Computed values

Crystal, Case, Theory, Remark, Result
Cu atom dissolved interstitially in amorphous Zr₂Al₂O₇, "q = -1, ensemble mean over amorphous models, lowest-energy site in each", DFT (r2SCAN), a learned potential made the glass; charge or spin leaves the guest in some cells, Cu Bader charge 0.29 e; total magnetisation 0 Bohr magnetons
the reaction Al(N(CH3)2)* → Al* + N(CH3)2* on Al/Ni-terminated NiAl(110), -, harmonic transition-state theory on optB88-vdW//rev-vdW-DF2, the same calculation in rev-vdW-DF2 missed its lab check on barriers; the saddle has no imaginary mode on a rigid slab, "lg(k_fwd/s⁻¹) at 200 °C -0.3; lg(k_fwd/s⁻¹) at 300 °C 1.9; lg(k_fwd/s⁻¹) at 400 °C 3.4; common logarithm of the rate constant of the back reaction in s⁻¹ per site, at 300 °C and unit coverages 11.2"
pre-reactive complex of the abstraction SiH₃N(CH₃)₂ + Cl → SiH₂N(CH₃)₂ + HCl in the gas phase, in the doublet electronic state, ωB97X-D3(BJ), -, scissile Si–H bond distance 1.47 Å; Mayer bond order for the silicon–hydrogen bond that undergoes cleavage in the reaction 0.96; separation of the chlorine and hydrogen atoms between which the reaction forms a bond 3.08 Å; bond order (Mayer) of the Cl–H bond formed on going from reactants to products 0.00
cyclo[C(CHC)CHCCHCHCH]* + O* → cyclo[C(CHC)CCCHCHCH]* + OH* on Ru(0001), -, optB88-vdW//rev-vdW-DF2, not checked against measurements, ΔrE for separately adsorbed species 0.81 eV
MoO(C₆H₆)* → Mo(C₆H₆)* + O* on Mo(321), -, harmonic transition-state theory on RPBE//rev-vdW-DF2, "only an estimate, as no saddle converged", "lg(k_fwd/s⁻¹) at 200 °C 5.6; lg(k_fwd/s⁻¹) at 300 °C 6.9; lg(k_fwd/s⁻¹) at 400 °C 7.8; common logarithm of the rate constant of the back reaction in s⁻¹ per site, at 300 °C and unit coverages 9.0"
a-InGaZnO (In:Ga:Zn = 2:1:3), "Zn atom (bonded to 4 O at 1.94 to 1.99 Å), sample 2, generated by quenching, no defect introduced", r2SCAN with semicore states, such values missed their lab check; a learned potential made the glass, nuclear quadrupole coupling constant C_Q of ⁶⁷Zn 14.0 MHz
reaction SiH4* → SiH3* + H* on Ni/Si-terminated NiSi(111) precovered with 1.3 (Cp) per nm², lateral cell area: 1.54 nm², optB88-vdW//rev-vdW-DF2, "the same calculation in rev-vdW-DF2 missed its lab check on clean surfaces' barriers; the barrier may be too low, as DFT didn't follow the whole path; the clean surface's cell may differ in width; the clean surface's value is doubtful; it binds differently on the clean surface", "TS energy shift, covered minus clean surface, gas-referenced -0.01 eV"
beta-Ga₂O₃, "Hᵢ–v_{O} complex, O site, CN = 3 (Ga), d_avg = 1.91 Å, M = 0 μB (q = +3), 1 μB (q = +2), metastable at q = +3", HISS, it has rearranged away from the named sites; one charge is never the lowest (negative U); the pair isn't bound at some charges; one vibration describes it poorly; the host also self-traps holes; such values missed their lab check, emission FWHM at 0 K for hole capture in charge state +2 0.47 eV